First-principles data

We ran r2SCAN+rVV10 on a single Pt adatom on clean InAs(110) (remark: this method missed its lab check on barriers; the adatom is metastable, as it's lower once it enters or rearranges the surface; it may sink or react before it hops) and found that its ΔE_hop, second easiest direction is 1.252 eV.
We ran RPBE on a lone Ir ad-atom on Ag(110) (remark: the same calculation in r2SCAN+rVV10 missed its lab check on barriers; the adatom is metastable, as it's lower once it enters or rearranges the surface; functionals disagree on its spin) and found that its ΔE_hop, second easiest direction is 1.696 eV and its E_a (exchange mechanism, adatom with surface atom) is 0.172 eV.